Computed values

We ran DFT-LDA on ordered MgTe₀.₅S₀.₅ (Cm, #8) (remark: doubtful: it includes the strain energy of another functional's geometry) and found that its mixing energy relative to MgTe and MgS in the F4̄3m structure is 29.59 meV per atom. When Mg₃Te₂S (Cc, #9) is calculated with DFT-LDA (remark: doubtful: it includes the strain energy of another functional's geometry), the mixing energy relative to MgTe and MgS in the F4̄3m structure is 21.35 meV per atom.